melt-quenched amorphous InGaZnO4 (quench rate 3 K/ps), In atom (bonded to 6 O; 2.81 Å from the defect) at an O vacancy holding two H (charge +2; as one H on metal and a hydroxyl; the missing O was bonded to 3 In and 1 Zn; nearest metals In at 2.1 Å, In at 2.1 Å, In at 2.6 Å, Zn at 2.7 Å and Ga at 3.2 Å) by r2SCAN (remark: not checked against measurements; a learned potential made the glass; without the cell's charged background, about 0.2 eV higher per unit of positive charge; with the core hole its sign may differ) → In 1s XPS binding energy shift (initial-state approximation) referenced to the mean of all In sites in the defect-free film -0.15 eV, defect-induced initial-state shift in the In 1s binding energy of the same atom 0.18 eV